Calculated properties

Within harmonic transition-state theory on r²SCAN+rVV10//rev-vdW-DF2, the elementary step SiHI* → SiH* + I* on the Si-terminated (011) surface of MnP-type RhSi (axes b < a < c) (remark: the same calculation in rev-vdW-DF2 missed its lab check on barriers) is found to have a log10 k_f(200 °C) in s⁻¹ of 9.7, a log10 k_f(300 °C) in s⁻¹ of 10.3, a log10 k_f(400 °C) in s⁻¹ of 10.7 and a log₁₀(k_−1/s⁻¹), reverse step, per site with θ = 1 for each reacting adsorbate, T = 300 °C of 10.6.

PH2* dissociation to PH* + H* at the (111) surface of iridium was studied in harmonic transition-state theory on optB88-vdW//rev-vdW-DF2 (remark: the same calculation in rev-vdW-DF2 missed its lab check on barriers), where its log10 k_f(200 °C) in s⁻¹ equals 10.2, its log10 k_f(300 °C) in s⁻¹ equals 10.7, its log10 k_f(400 °C) in s⁻¹ equals 11.0 and its log₁₀(k_−1/s⁻¹), reverse step, per site with θ = 1 for each reacting adsorbate, T = 300 °C equals 5.3.

the reaction Ti(N(CH3)2)3(NH2)(Cp)* → Ti(N(CH3)2)2(NH2)(Cp)* + N(CH3)2* on N/Ti-terminated TiN(100) was studied in harmonic transition-state theory on RPBE//rev-vdW-DF2, where its log10 k_f(200 °C) in s⁻¹ equals 13.0, its log10 k_f(300 °C) in s⁻¹ equals 13.1, its log10 k_f(400 °C) in s⁻¹ equals 13.1 and its log₁₀(k_−1/s⁻¹), reverse step, per site with θ = 1 for each reacting adsorbate, T = 300 °C equals 1.1.

Within harmonic transition-state theory on r²SCAN+rVV10//rev-vdW-DF2, the reaction Mo(N(CH3)2)* → Mo(CH3NCH2)* + H* on Mo/N-terminated β-Mo2N(001) (remark: the same calculation in rev-vdW-DF2 missed its lab check on barriers; the barrier may be too low, as DFT didn't follow the whole path) is found to have a log10 k_f(200 °C) in s⁻¹ of 6.0, a log10 k_f(300 °C) in s⁻¹ of 7.4, a log10 k_f(400 °C) in s⁻¹ of 8.4 and a log₁₀(k_−1/s⁻¹), reverse step, per site with θ = 1 for each reacting adsorbate, T = 300 °C of 4.4.

Within harmonic transition-state theory on rev-vdW-DF2, Mo(CH2CHCH2)* dissociation to Mo(CH2CCH2)* + H* at the (321) surface of molybdenum (remark: this method missed its lab check on barriers) is found to have a log10 k_f(200 °C) in s⁻¹ of 6.6, a log10 k_f(300 °C) in s⁻¹ of 7.7, a log10 k_f(400 °C) in s⁻¹ of 8.5 and a log₁₀(k_−1/s⁻¹), reverse step, per site with θ = 1 for each reacting adsorbate, T = 300 °C of 4.9.

the reaction Rh(C2H4)* → Rh* + C2H4* on Al/Rh-terminated RhAl(110) was studied in harmonic transition-state theory on r²SCAN+rVV10//rev-vdW-DF2 (remark: the same calculation in rev-vdW-DF2 missed its lab check on barriers), where its log10 k_f(200 °C) in s⁻¹ equals 5.6, its log10 k_f(300 °C) in s⁻¹ equals 6.7, its log10 k_f(400 °C) in s⁻¹ equals 7.5 and its log₁₀(k_−1/s⁻¹), reverse step, per site with θ = 1 for each reacting adsorbate, T = 300 °C equals 9.7.

the elementary step SiBrCl3* + * → SiCl3* + Br* on tetragonal WSi2(112) with Si termination was studied in harmonic transition-state theory on optB88-vdW//rev-vdW-DF2 (remark: the same calculation in rev-vdW-DF2 missed its lab check on barriers), where its log10 k_f(200 °C) in s⁻¹ equals 8.4, its log10 k_f(300 °C) in s⁻¹ equals 9.1, its log10 k_f(400 °C) in s⁻¹ equals 9.6, its log₁₀(k_−1/s⁻¹), reverse step, per site with θ = 1 for each reacting adsorbate, T = 300 °C equals -5.1 and its log10 of the reactive sticking coefficient at 300 °C equals -3.0.

Within harmonic transition-state theory on r²SCAN+rVV10//rev-vdW-DF2, the reaction Al(CH3)2(Cp)* → Al(CH3)2* + (Cp)* on Al/Ir-terminated IrAl(110) (remark: the same calculation in rev-vdW-DF2 missed its lab check on barriers) is found to have a log10 k_f(200 °C) in s⁻¹ of 6.2, a log10 k_f(300 °C) in s⁻¹ of 7.5, a log10 k_f(400 °C) in s⁻¹ of 8.4, a log₁₀(k_−1/s⁻¹), reverse step, per site with θ = 1 for each reacting adsorbate, T = 300 °C of 9.3 and a log10 of the reactive sticking coefficient at 300 °C of 0.0.

the reaction SiHI2* → SiHI* + I* on Si-terminated TiSi(210) (axes b < c < a) was studied in harmonic transition-state theory on r²SCAN+rVV10//rev-vdW-DF2 (remark: the same calculation in rev-vdW-DF2 missed its lab check on barriers; a bond is so stretched that an adsorbate may be little more than its pieces; the path may not begin at the reactant's pose), where its log10 k_f(200 °C) in s⁻¹ equals 11.9, its log10 k_f(300 °C) in s⁻¹ equals 12.1 and its log10 k_f(400 °C) in s⁻¹ equals 12.2.

Within harmonic transition-state theory on r²SCAN+rVV10//rev-vdW-DF2, the reaction Cu(P(CH3)3)(Cp)* → Cu(P(CH3)3)* + (Cp)* on Al-terminated θ-CuAl2(001) (remark: the same calculation in rev-vdW-DF2 missed its lab check on barriers; the saddle has no imaginary mode on a rigid slab) is found to have a log10 k_f(200 °C) in s⁻¹ of 11.9, a log10 k_f(300 °C) in s⁻¹ of 12.0, a log10 k_f(400 °C) in s⁻¹ of 12.0, a log₁₀(k_−1/s⁻¹), reverse step, per site with θ = 1 for each reacting adsorbate, T = 300 °C of 3.5 and a log10 of the reactive sticking coefficient at 300 °C of 0.0.

Within harmonic transition-state theory on rev-vdW-DF2, the reaction NbH2(Cp)* → NbH2* + (Cp)* on Si-terminated NbSi2(10-12) (remark: this method missed its lab check on barriers; the surface itself rearranges; the path may rise further; only an estimate, as no saddle converged; further bonds break past the saddle) is found to have a log10 k_f(200 °C) in s⁻¹ of -21.5, a log10 k_f(300 °C) in s⁻¹ of -15.6, a log10 k_f(400 °C) in s⁻¹ of -11.4 and a log₁₀(k_−1/s⁻¹), reverse step, per site with θ = 1 for each reacting adsorbate, T = 300 °C of 0.3.

the bond scission of adsorbed SiBrN(CH3)2 that gives N(CH3)2* and SiBr* on the Si-terminated (10-12) surface of TaSi2 was studied in harmonic transition-state theory on RPBE//rev-vdW-DF2, where its log10 k_f(200 °C) in s⁻¹ equals 10.2, its log10 k_f(300 °C) in s⁻¹ equals 10.7, its log10 k_f(400 °C) in s⁻¹ equals 11.0 and its log₁₀(k_−1/s⁻¹), reverse step, per site with θ = 1 for each reacting adsorbate, T = 300 °C equals 8.4.

Within harmonic transition-state theory on rev-vdW-DF2, *CH2C(CH)CH2 → *CH2C(C)CH2 + *H on RuAl(100) (Al-terminated) (remark: this method missed its lab check on barriers; the barrier may be too low, as DFT didn't follow the whole path) is found to have a log10 k_f(200 °C) in s⁻¹ of 0.2, a log10 k_f(300 °C) in s⁻¹ of 2.5, a log10 k_f(400 °C) in s⁻¹ of 4.0 and a log₁₀(k_−1/s⁻¹), reverse step, per site with θ = 1 for each reacting adsorbate, T = 300 °C of 6.0.

Within harmonic transition-state theory on rev-vdW-DF2, the Langmuir–Hinshelwood step cyclo[CCCH2CHCHCHCH2CH](a) + O(a) → cyclo[CCCH2CHCHCCH2CH](a) + OH(a) over Rh(211) (remark: this method missed its lab check on barriers) is found to have a log10(k_f/s⁻¹) at 200 °C, per site at unit coverages of -7.0, a log10(k_f/s⁻¹) at 300 °C, per site at unit coverages of -3.5, a log10(k_f/s⁻¹) at 400 °C, per site at unit coverages of -1.0 and a log₁₀(k_−1/s⁻¹), reverse step, per site with θ = 1 for each reacting adsorbate, T = 300 °C of -2.3.

the reaction CCH2CH2CCCHCHC* → CCH2CH2C* + CCHCHC* on Ru(0001) was studied in harmonic transition-state theory on RPBE//rev-vdW-DF2, where its log10 k_f(200 °C) in s⁻¹ equals 6.6, its log10 k_f(300 °C) in s⁻¹ equals 7.8, its log10 k_f(400 °C) in s⁻¹ equals 8.6 and its log₁₀(k_−1/s⁻¹), reverse step, per site with θ = 1 for each reacting adsorbate, T = 300 °C equals 2.6.

Within harmonic transition-state theory on r²SCAN+rVV10//rev-vdW-DF2, the reaction Ti(N(CH3)2)2Cl* → Ti(N(CH3)2)2* + Cl* on Si-terminated C54-TiSi2(111) (remark: the same calculation in rev-vdW-DF2 missed its lab check on barriers) is found to have a log10 k_f(200 °C) in s⁻¹ of 6.0, a log10 k_f(300 °C) in s⁻¹ of 7.2, a log10 k_f(400 °C) in s⁻¹ of 8.1 and a log₁₀(k_−1/s⁻¹), reverse step, per site with θ = 1 for each reacting adsorbate, T = 300 °C of 11.3.

Within harmonic transition-state theory on optB88-vdW//rev-vdW-DF2, the bond scission of adsorbed CCCCC that gives CCC* and C2* on the Al-terminated (110) surface of Al3Ta (remark: the same calculation in rev-vdW-DF2 missed its lab check on barriers) is found to have a log10 k_f(200 °C) in s⁻¹ of 3.5, a log10 k_f(300 °C) in s⁻¹ of 5.2, a log10 k_f(400 °C) in s⁻¹ of 6.3 and a log₁₀(k_−1/s⁻¹), reverse step, per site with θ = 1 for each reacting adsorbate, T = 300 °C of -3.9.

the reaction HCN* → CH* + N* on Co/Si-terminated CoSi2(110) was studied in harmonic transition-state theory on RPBE//rev-vdW-DF2, where its log10 k_f(200 °C) in s⁻¹ equals 1.5, its log10 k_f(300 °C) in s⁻¹ equals 3.6, its log10 k_f(400 °C) in s⁻¹ equals 5.0, its log₁₀(k_−1/s⁻¹), reverse step, per site with θ = 1 for each reacting adsorbate, T = 300 °C equals 2.1 and its log10 of the reactive sticking coefficient at 300 °C equals -7.2.

Within harmonic transition-state theory on rev-vdW-DF2, *CH3C(C)CH3 → *CH3C(C)CH2 + *H on the Al/Co-terminated CoAl(110) facet (remark: this method missed its lab check on barriers) is found to have a log10 k_f(200 °C) in s⁻¹ of 3.2, a log10 k_f(300 °C) in s⁻¹ of 4.8, a log10 k_f(400 °C) in s⁻¹ of 6.0 and a log₁₀(k_−1/s⁻¹), reverse step, per site with θ = 1 for each reacting adsorbate, T = 300 °C of 3.4.

AlH3Cl* dissociation to AlH2Cl* + H* on the (110) face of the γ phase of TiAl, Al-terminated was studied in harmonic transition-state theory on RPBE//rev-vdW-DF2 (remark: a bond is so stretched that an adsorbate may be little more than its pieces), where its log10 k_f(200 °C) in s⁻¹ equals 11.5, its log10 k_f(300 °C) in s⁻¹ equals 11.8, its log10 k_f(400 °C) in s⁻¹ equals 12.0 and its log₁₀(k_−1/s⁻¹), reverse step, per site with θ = 1 for each reacting adsorbate, T = 300 °C equals 10.1.

the surface step SiI* + H* → HI* + Si* over Co/Si-terminated CoSi(100) was studied in harmonic transition-state theory on RPBE//rev-vdW-DF2 (remark: the saddle is mainly another motion than the bond's breaking), where its log10(k_f/s⁻¹) at 200 °C, per site at unit coverages equals 1.3, its log10(k_f/s⁻¹) at 300 °C, per site at unit coverages equals 3.4, its log10(k_f/s⁻¹) at 400 °C, per site at unit coverages equals 4.9 and its log₁₀(k_−1/s⁻¹), reverse step, per site with θ = 1 for each reacting adsorbate, T = 300 °C equals 12.5.

the reaction CH3N(CH2)CH2CH2N(CH3)CH3* → CH3N(CH)CH2CH2N(CH3)CH3* + H* on Al/Ni-terminated NiAl(110) was studied in harmonic transition-state theory on RPBE//rev-vdW-DF2, where its log10 k_f(200 °C) in s⁻¹ equals 5.1, its log10 k_f(300 °C) in s⁻¹ equals 6.5, its log10 k_f(400 °C) in s⁻¹ equals 7.5 and its log₁₀(k_−1/s⁻¹), reverse step, per site with θ = 1 for each reacting adsorbate, T = 300 °C equals 8.4.

Within harmonic transition-state theory on RPBE//rev-vdW-DF2, the reaction Ni(dmap)2* → Ni(CH3N(CH3)CHCH(CH3)O)(dmap)* + H* on Ni/Si-terminated NiSi(111) precovered with 2.6 Si per nm² (1.54 nm² cell, dmap: 1-dimethylamino-2-propoxide) (remark: may be too fast, as any rise to the separated fragments isn't counted) is found to have a log10 k_f(200 °C) in s⁻¹ of -10.9, a log10 k_f(300 °C) in s⁻¹ of -6.8, a log10 k_f(400 °C) in s⁻¹ of -3.8 and a log10 of the reactive sticking coefficient at 300 °C of -23.0.

Within harmonic transition-state theory on r²SCAN+rVV10//rev-vdW-DF2, the reaction cyclo[C(CH2CH3)(Si)CHCHCHCH]* → (EtCp)* + Si* on Si-terminated NiSi2(111) (remark: the same calculation in rev-vdW-DF2 missed its lab check on barriers) is found to have a log10 k_f(200 °C) in s⁻¹ of 3.2, a log10 k_f(300 °C) in s⁻¹ of 5.1, a log10 k_f(400 °C) in s⁻¹ of 6.4 and a log₁₀(k_−1/s⁻¹), reverse step, per site with θ = 1 for each reacting adsorbate, T = 300 °C of 2.0.

Within harmonic transition-state theory on r²SCAN+rVV10//rev-vdW-DF2, the reaction SiCl2SiCl3* → SiCl3* + SiCl2* on Si-terminated IrSi(011) (axes b < a < c) (remark: the same calculation in rev-vdW-DF2 missed its lab check on barriers; the barrier may be too low, as DFT didn't follow the whole path) is found to have a log10 k_f(200 °C) in s⁻¹ of 7.0, a log10 k_f(300 °C) in s⁻¹ of 8.1, a log10 k_f(400 °C) in s⁻¹ of 8.8 and a log₁₀(k_−1/s⁻¹), reverse step, per site with θ = 1 for each reacting adsorbate, T = 300 °C of -5.3.

the surface reaction BHOC(CH3)(CHC(CH3)(O))_ads → acac_ads + BH_ads on Cu(111) (acac: acetylacetonate) was studied in harmonic transition-state theory on optB88-vdW//rev-vdW-DF2 (remark: the same calculation in rev-vdW-DF2 missed its lab check on barriers), where its log10 k_f(200 °C) in s⁻¹ equals 1.7, its log10 k_f(300 °C) in s⁻¹ equals 3.7, its log10 k_f(400 °C) in s⁻¹ equals 5.1 and its log₁₀(k_−1/s⁻¹), reverse step, per site with θ = 1 for each reacting adsorbate, T = 300 °C equals 9.9.